Computed values

With optB88-vdW//rev-vdW-DF2, we obtain for the reaction MoHCp2Cl* → MoCp2Cl* + H* on Mo(110) (remark: the same calculation in rev-vdW-DF2 missed its lab check; an adsorbate's ring lies on the surface, and has nearly left its metal) an activation barrier from the adsorbed reactant of 0.24 eV.
With RPBE//rev-vdW-DF2, we obtain for CH$_{3}$CH(CH$_{3}$)OH* → CH$_{3}$CH(CH$_{2}$)OH* + H* on EtCp-precovered Ir(111) (1.9 EtCp/nm²) (periodic surface cell of 1.61 square nanometres) an activation barrier from the adsorbed reactant of 1.40 eV.
With RPBE//rev-vdW-DF2, we obtain for dissociation of adsorbed HCl into Cl* and H* on Ru(0001) at a Cl precoverage of 6.9 nm⁻² (periodic surface cell of 1.02 square nanometres) (remark: an adsorbed state may be short-lived; the saddle is mainly another motion than the bond's breaking) an activation barrier from the adsorbed reactant of 0.83 eV.